Computed values

| Compound | Case | Functional | Remark | Energy change of the overall reaction per etched atom [eV] |
|---|---|---|---|---|
| rutile SnO<sub>2</sub>(110) fluorinated to a coverage of 9.3 F atoms/nm² | reaction Sn* + 4 F* + 2 C2H6(g) → Sn vacancy + SnF2(C2H5)2(g) + 2 HF(g) at a top Sn atom (originally bonded to 5 O and 1 F), 1.29 nm² cell | RPBE//r2SCAN+rVV10 | r2SCAN+rVV10 missed its lab check on which materials etch; sensitive to the slab's thickness | 3.76 |